## vanadium carbide (space group Cmcm), with the lattice vectors of VB
r2SCAN results
DOS within ~0.2 eV of EF: 0.771 states/eV per atom
average vF: 3.808 10⁵ m/s

## HfSn2PtS8 (space group C2/m), -3% biaxial strain parallel to (100)
PBEsol results
remark: without LO-TO splitting
top zone-centre optical mode: 336 1/cm

## Hf3Mo (space group Immm)
r2SCAN+SOC results
DOS within ~0.2 eV of EF: 0.869 states/eV per atom
average vF: 3.747 10⁵ m/s

## NaScS2 (space group P-3m1)
PBEsol results
orientationally averaged effective hole mass (harmonic average): 0.464 m₀
Hill shear modulus: 33.67 GPa
VRH-averaged elastic modulus E: 83.84 GPa
elastic stiffness coefficient c11: 117.0 GPa
elastic stiffness coefficient c12: 37.22 GPa

## Ni4Ga4SiGe (space group C2/m)
PBEsol results
longitudinal wave speed cL in a polycrystal: 5.553 km/s
polycrystalline transverse sound velocity: 3.040 km/s
Debye temperature ΘD from the average sound velocity: 426.1 K

## Au3Sn2In (space group P-6m2)
HISS results
calculated band gap: 0.00 eV

## YZr2 (space group R-3m)
PBEsol results
remark: doubtful
Drude plasma energy ħω_p along the c axis: 3.822 eV

## BaCF (space group C2/m)
r2SCAN results
calculated Eg (direct): 3.743 eV